{"compound": "crystalline HfVN2 on amorphous Al2O3", "method": "r2SCAN", "remark": "a learned potential made the glass", "vacuum work function of the electrode cleaved from the insulator [eV]": 2.735, "unrelaxed work of separation [J m-2]": 1.635}
{"compound": "largely disordered Tl3Mo on amorphous Al2O3", "method": "r2SCAN", "remark": "a learned potential made the glass", "vacuum work function of the electrode cleaved from the insulator [eV]": 3.615, "unrelaxed work of separation [J m-2]": 0.527}
{"compound": "crystalline Ta3HfN4/ZrO2 stack", "method": "r2SCAN", "remark": "a learned potential made the glass", "vacuum work function of the electrode cleaved from the insulator [eV]": 4.649, "unrelaxed work of separation [J m-2]": 1.122}
{"compound": "crystalline Ir3Ru on amorphous ZrO2 with 7 O/nm² between them", "method": "r2SCAN", "remark": "a learned potential made the glass", "vacuum work function of the electrode cleaved from the insulator [eV]": 6.352, "unrelaxed work of separation [J m-2]": 1.425}
{"compound": "crystalline Zr3Ti/HfO2 stack, interfacial oxygen 4.5 nm⁻²", "method": "r2SCAN", "remark": "a learned potential made the glass", "vacuum work function of the electrode cleaved from the insulator [eV]": 3.704, "unrelaxed work of separation [J m-2]": 3.753}
{"compound": "crystalline Mo3WC4/HfO2 stack, interfacial oxygen 7 nm⁻²", "method": "r2SCAN", "remark": "a learned potential made the glass", "vacuum work function of the electrode cleaved from the insulator [eV]": 5.843}
{"compound": "crystalline Ir/HfSiO4 stack, interfacial oxygen 2 nm⁻²", "method": "r2SCAN", "remark": "a learned potential made the glass", "vacuum work function of the electrode cleaved from the insulator [eV]": 5.888, "unrelaxed work of separation [J m-2]": 1.198}
{"compound": "crystalline TaZrN2/Al2O3 stack, interfacial oxygen 2 nm⁻²", "method": "r2SCAN", "remark": "a learned potential made the glass", "vacuum work function of the electrode cleaved from the insulator [eV]": 5.107, "unrelaxed work of separation [J m-2]": 2.022}
{"compound": "MoOs/ZrO2 stack", "method": "r2SCAN", "remark": "a learned potential made the glass", "vacuum work function of the electrode cleaved from the insulator [eV]": 4.202, "unrelaxed work of separation [J m-2]": 2.829}
{"compound": "NiPt/Al2O3 stack", "method": "r2SCAN", "remark": "a learned potential made the glass", "vacuum work function of the electrode cleaved from the insulator [eV]": 4.752, "unrelaxed work of separation [J m-2]": 1.580}
{"compound": "crystalline AgTi/HfO2 stack", "method": "r2SCAN", "remark": "a learned potential made the glass", "vacuum work function of the electrode cleaved from the insulator [eV]": 3.813, "unrelaxed work of separation [J m-2]": 2.824}
{"compound": "Ti3Co/HfO2 stack", "method": "r2SCAN", "remark": "a learned potential made the glass", "vacuum work function of the electrode cleaved from the insulator [eV]": 3.591, "unrelaxed work of separation [J m-2]": 3.718}
{"compound": "largely disordered CuZr on amorphous HfO2 with 2 O/nm² between them", "method": "r2SCAN", "remark": "a learned potential made the glass", "vacuum work function of the electrode cleaved from the insulator [eV]": 3.616, "unrelaxed work of separation [J m-2]": 3.946}
{"compound": "V3Co/ZrO2 stack", "method": "r2SCAN", "remark": "a learned potential made the glass", "vacuum work function of the electrode cleaved from the insulator [eV]": 3.917, "unrelaxed work of separation [J m-2]": 3.766}
{"compound": "crystalline Ti3WN4/ZrO2 stack, interfacial oxygen 4.5 nm⁻²", "method": "r2SCAN", "remark": "a learned potential made the glass", "vacuum work function of the electrode cleaved from the insulator [eV]": 6.147}
{"compound": "crystalline Os3Ta/Al2O3 stack", "method": "r2SCAN", "remark": "a learned potential made the glass", "vacuum work function of the electrode cleaved from the insulator [eV]": 4.639, "unrelaxed work of separation [J m-2]": 2.748}
{"compound": "IrMo/HfO2 stack", "method": "r2SCAN", "remark": "a learned potential made the glass", "vacuum work function of the electrode cleaved from the insulator [eV]": 4.252, "unrelaxed work of separation [J m-2]": 2.703}
{"compound": "crystalline WZrN2/ZrO2 stack, interfacial oxygen 2 nm⁻²", "method": "r2SCAN", "remark": "a learned potential made the glass", "vacuum work function of the electrode cleaved from the insulator [eV]": 4.794, "unrelaxed work of separation [J m-2]": 4.361}
{"compound": "largely disordered MgRe/ZrO2 stack, interfacial oxygen 2 nm⁻²", "method": "r2SCAN", "remark": "a learned potential made the glass", "vacuum work function of the electrode cleaved from the insulator [eV]": 3.924, "unrelaxed work of separation [J m-2]": 4.449}
{"compound": "crystalline MoVN2/ZrO2 stack", "method": "r2SCAN", "remark": "a learned potential made the glass", "vacuum work function of the electrode cleaved from the insulator [eV]": 3.429, "unrelaxed work of separation [J m-2]": 2.061}
{"compound": "crystalline HfMoC2 on amorphous HfSiO4 with 7 O/nm² between them", "method": "r2SCAN", "remark": "a learned potential made the glass", "vacuum work function of the electrode cleaved from the insulator [eV]": 5.192}
{"compound": "crystalline MoTaC2/HfO2 stack, interfacial oxygen 7 nm⁻²", "method": "r2SCAN", "remark": "a learned potential made the glass", "vacuum work function of the electrode cleaved from the insulator [eV]": 5.543}
{"compound": "crystalline Ag3Nb/Al2O3 stack, interfacial oxygen 4.5 nm⁻²", "method": "r2SCAN", "remark": "a learned potential made the glass", "vacuum work function of the electrode cleaved from the insulator [eV]": 5.093, "unrelaxed work of separation [J m-2]": 2.596}
{"compound": "Zn3Ti/HfO2 stack", "method": "r2SCAN", "remark": "a learned potential made the glass", "vacuum work function of the electrode cleaved from the insulator [eV]": 3.844, "unrelaxed work of separation [J m-2]": 1.561}